Simulation summary

PBEsol predicts that Ag₂B₂SeTe₃ in C2, monoclinic has a volume per atom of 22.0 A^3/atom.

PBEsol predicts that Nb4AsP3 in C2 (-1.5% biaxial strain in the (001) plane) has a lowest zone-center optical phonon frequency (negative if imaginary) of 146.8 1/cm.

HSE06 gives Cu2Al2S3Te in C2 (+0.75% biaxial strain in the (100) plane) a calculated energy gap of 2.36 eV.

PET-OMAD-S (machine-learned potential) predicts that Sn5S4Se in R-3m has a volume per atom of 24.1 A^3/atom.

mBEEF predicts that LiBaOH in P4/nmm, tetragonal (remark: doubtful) has a direction-averaged hole mass m_h (harmonic mean) of 0.985 m₀.

PBEsol gives Be3Zn3SeTe5 in P3m1 a calculated minimum direct energy gap of 0.981 eV.

r²SCAN predicts that ordered In₀.₅Al₀.₅N in R3̄m, rhombohedral ((0001)-plane biaxial strain: +3.6%) has a volume per atom of 11.1 A^3/atom.

In experiments on Cu2O (Pn-3m), the band gap is 2.0 eV (bulk). HSE12s gives Cu₂O in Pn3̄m, cubic a calculated minimum direct energy gap of 2.306 eV.

PBEsol predicts that ordered Mg₀.₅Zn₀.₅O in R3m, rhombohedral ((0001)-plane biaxial strain: -1%) has an energy relative to the unstrained structure of 2.272 meV per atom and a mean in-plane stress σ_∥ (positive = tensile) of -2.557 GPa.

WC predicts that MoNi₃ in Pm3̄n, cubic has a calculated energy gap of 0.00 eV.

HSE06 gives CaZnBi in I4/mmm, tetragonal a volume per atom of 26.3 A^3/atom.

HSE06 predicts that ZnNiSb₂ in P3̄m1, trigonal (fixed AuNiSb₂ cell) has a calculated energy gap of 0.00 eV.